Calculated properties

LAK on r2SCAN geometries predicts that an H atom (neighbours Ga at 1.71 Å (which has 3 O), Zn at 1.76 Å (3 O); nearest O at 2.60 and 2.73 Å) at an O vacancy holding one H (charge 0; as H on metal; the missing O was bonded to 1 In, 1 Ga and 2 Zn; nearest metals Ga at 1.8 Å, Zn at 2.1 Å, In at 2.4 Å, Zn at 2.6 Å and Ga at 2.6 Å) in a-InGaZnO4 model prepared by cooling at 270 K/ps (remark: not checked against measurements; a learned potential made the glass; this form is never the stable one in HSE06) has an isotropic ¹H HFCC of 25.9 MHz, a principal value of A(¹H) with the smallest magnitude of 23.6 MHz, a ¹H A-tensor principal value (middle by absolute value) of 24.4 MHz and a ¹H hyperfine coupling tensor principal component (largest in magnitude) of 29.7 MHz.

LAK on r2SCAN geometries predicts that an H atom (neighbours Zn at 1.73 Å (which has 3 O), Ga at 1.85 Å (3 O); nearest O at 2.55 and 2.77 Å) at an O vacancy holding one H (charge 0; as H on metal; the missing O was bonded to 1 Ga and 3 Zn; nearest metals Ga at 1.8 Å, Zn at 1.9 Å, Zn at 2.4 Å, Zn at 2.7 Å and Ga at 2.9 Å) in amorphous In-Ga-Zn oxide (In:Ga:Zn = 1:3:6) (remark: not checked against measurements; a learned potential made the glass; it may ionize in a larger cell; this form is never the stable one in HSE06) has an isotropic ¹H HFCC of 73.7 MHz, a principal value of A(¹H) with the smallest magnitude of 67.5 MHz, a ¹H A-tensor principal value (middle by absolute value) of 68.4 MHz and a ¹H hyperfine coupling tensor principal component (largest in magnitude) of 85.2 MHz.

LAK on r2SCAN geometries gives an H atom (neighbours Ga at 2.04 Å (which has 4 O), Ga at 2.14 Å (4 O); nearest O at 2.00 and 2.09 Å) with the most spin in its sphere at interstitial H (charge 0; as H on metal; nearest metals Ga at 2.0 Å, Ga at 2.1 Å, Ga at 2.3 Å, Ga at 2.5 Å and Ga at 3.0 Å) in amorphous ternary oxide containing gallium and zinc in a mole ratio of 5 to 1 (remark: a learned potential made the glass; this form is never the stable one in HSE06) an isotropic ¹H HFCC of 1125 MHz, a principal value of A(¹H) with the smallest magnitude of 1117 MHz, a ¹H A-tensor principal value (middle by absolute value) of 1125 MHz and a ¹H hyperfine coupling tensor principal component (largest in magnitude) of 1134 MHz.

HSE06 on r2SCAN geometries predicts that an H atom (neighbours Ga at 1.96 Å (which has 4 O); nearest O at 2.62 and 2.63 Å; H at 0.884 Å) at an O vacancy holding two H (charge +1; as H2; the missing O was bonded to 3 Ga; nearest metals Ga at 2.2 Å, Ga at 2.2 Å, Ga at 2.5 Å, In at 3.5 Å and Ga at 3.7 Å) in amorphous ternary oxide containing indium and gallium in a mole ratio of 1 to 5 (remark: not checked against measurements; a learned potential made the glass; it may ionize in a larger cell; this form is never the stable one in HSE06) has an isotropic ¹H HFCC of 166 MHz, a principal value of A(¹H) with the smallest magnitude of 150 MHz, a ¹H A-tensor principal value (middle by absolute value) of 153 MHz and a ¹H hyperfine coupling tensor principal component (largest in magnitude) of 194 MHz.

HSE06 on r2SCAN geometries predicts that an H atom (neighbours Zn at 1.74 Å (which has 3 O), Zn at 1.85 Å (4 O), In at 2.13 Å (6 O); nearest O at 2.18 and 2.34 Å) with the most spin in its sphere at interstitial H (charge 0; as H on metal; nearest metals Zn at 1.7 Å, Zn at 1.9 Å, In at 2.1 Å, In at 2.7 Å and Zn at 3.1 Å) in amorphous ternary oxide containing indium and zinc in a mole ratio of 1 to 3 (remark: a learned potential made the glass; the structure isn't a minimum in HSE06; this form is never the stable one in HSE06) has an isotropic ¹H HFCC of 776 MHz, a principal value of A(¹H) with the smallest magnitude of 771 MHz, a ¹H A-tensor principal value (middle by absolute value) of 778 MHz and a ¹H hyperfine coupling tensor principal component (largest in magnitude) of 779 MHz.

r2SCAN predicts that an H atom (no metal; nearest O at 2.08 and 2.45 Å; H at 0.760 Å) at an O vacancy holding two H (charge +1; as H2; the missing O was bonded to 1 In and 2 Ga; nearest metals Ga at 1.8 Å, In at 2.1 Å, Ga at 3.0 Å, Ga at 3.0 Å and Ga at 3.2 Å) in amorphous ternary oxide containing indium and gallium in a mole ratio of 1 to 1 (remark: not checked against measurements; a learned potential made the glass; it may ionize in a larger cell; this form is never the stable one in HSE06) has an isotropic ¹H HFCC of 73.8 MHz, a principal value of A(¹H) with the smallest magnitude of 71.8 MHz, a ¹H A-tensor principal value (middle by absolute value) of 72.8 MHz and a ¹H hyperfine coupling tensor principal component (largest in magnitude) of 76.8 MHz.

HSE06 on r2SCAN geometries gives an H atom (neighbours Ga at 2.04 Å (which has 4 O); nearest O at 2.29 and 2.36 Å) with the most spin in its sphere at interstitial H (charge 0; as H on metal; nearest metals Ga at 2.0 Å, Ga at 2.7 Å, Ga at 2.8 Å, Ga at 3.0 Å and Ga at 3.1 Å) in amorphous ternary oxide containing indium and gallium in a mole ratio of 1 to 2 (remark: a learned potential made the glass; this form is never the stable one in HSE06) an isotropic ¹H HFCC of 1276 MHz, a principal value of A(¹H) with the smallest magnitude of 1270 MHz, a ¹H A-tensor principal value (middle by absolute value) of 1273 MHz and a ¹H hyperfine coupling tensor principal component (largest in magnitude) of 1286 MHz.

r2SCAN predicts that an H atom (neighbours Ga at 1.64 Å (which has 4 O), Zn at 2.02 Å (3 O); nearest O at 2.68 and 2.77 Å) at an O vacancy holding one H (charge 0; as H on metal; the missing O was bonded to 2 Ga and 1 Zn; nearest metals Ga at 1.7 Å, Zn at 2.0 Å, Ga at 2.8 Å, Ga at 3.3 Å and Ga at 3.3 Å) in amorphous In-Ga-Zn-O (In:Ga:Zn = 1:3:2) (remark: not checked against measurements; a learned potential made the glass; it may ionize in a larger cell; this form is never the stable one in HSE06) has an isotropic ¹H HFCC of 7.5 MHz, a principal value of A(¹H) with the smallest magnitude of 6.6 MHz, a ¹H A-tensor principal value (middle by absolute value) of 6.9 MHz and a ¹H hyperfine coupling tensor principal component (largest in magnitude) of 9.2 MHz.

HSE06 on r2SCAN geometries predicts that an H atom (neighbours Ga at 1.77 Å (which has 4 O); nearest O at 1.86 and 2.54 Å) at interstitial H (charge 0; as H on metal; nearest metals Ga at 1.8 Å, Ga at 2.3 Å, Ga at 2.7 Å, Ga at 3.0 Å and Ga at 3.0 Å) in amorphous Ga2O3 (remark: a learned potential made the glass; this form is never the stable one in HSE06) has an isotropic ¹H HFCC of 887 MHz, a principal value of A(¹H) with the smallest magnitude of 879 MHz, a ¹H A-tensor principal value (middle by absolute value) of 887 MHz and a ¹H hyperfine coupling tensor principal component (largest in magnitude) of 895 MHz.

LAK on r2SCAN geometries gives an H atom (neighbours Zn at 1.64 Å (which has 3 O), Zn at 1.78 Å (4 O); nearest O at 2.73 and 2.73 Å) at an O vacancy holding one H (charge 0; as H on metal; the missing O was bonded to 1 Ga and 2 Zn; nearest metals Ga at 1.8 Å, Zn at 1.9 Å, Zn at 2.1 Å, Zn at 3.2 Å and Zn at 3.2 Å) in amorphous In-Ga-Zn-O (In:Ga:Zn = 1:1:4) (remark: not checked against measurements; a learned potential made the glass; this form is never the stable one in HSE06) an isotropic ¹H HFCC of 79.8 MHz, a principal value of A(¹H) with the smallest magnitude of 76.2 MHz, a ¹H A-tensor principal value (middle by absolute value) of 76.9 MHz and a ¹H hyperfine coupling tensor principal component (largest in magnitude) of 86.2 MHz.

HSE06 on r2SCAN geometries predicts that an H atom (neighbours Zn at 1.69 Å (which has 4 O), In at 2.07 Å (5 O); nearest O at 2.32 and 2.45 Å) at interstitial H (charge 0; as H on metal; nearest metals Zn at 1.7 Å, In at 2.1 Å, Zn at 2.6 Å, In at 2.8 Å and In at 3.0 Å) in amorphous In-Ga-Zn oxide (In:Ga:Zn = 2:1:1) (remark: a learned potential made the glass; the structure isn't a minimum in HSE06; this form is never the stable one in HSE06) has an isotropic ¹H HFCC of 676 MHz, a principal value of A(¹H) with the smallest magnitude of 673 MHz, a ¹H A-tensor principal value (middle by absolute value) of 676 MHz and a ¹H hyperfine coupling tensor principal component (largest in magnitude) of 681 MHz.

r2SCAN predicts that an H atom (neighbours Zn at 1.77 Å (which has 3 O), Zn at 1.87 Å (4 O); nearest O at 2.51 and 2.60 Å) with the most spin in its sphere at interstitial H (charge 0; as H on metal; nearest metals Zn at 1.8 Å, Zn at 1.9 Å, Zn at 3.0 Å, Ga at 3.2 Å and Zn at 3.3 Å) in amorphous ternary oxide containing gallium and zinc in a mole ratio of 1 to 1 (remark: a learned potential made the glass; the structure isn't a minimum in HSE06; this form is never the stable one in HSE06) has an isotropic ¹H HFCC of 733 MHz, a principal value of A(¹H) with the smallest magnitude of 732 MHz, a ¹H A-tensor principal value (middle by absolute value) of 733 MHz and a ¹H hyperfine coupling tensor principal component (largest in magnitude) of 736 MHz.